Simulation summary

We ran PET-MAD-S 1.6 (machine-learned potential) on monoclinic SnPb$_3$S$_4$ (C2/c) and found that its energy relative to the C2/m order with 42% unlike pairs is -0.633 meV/atom.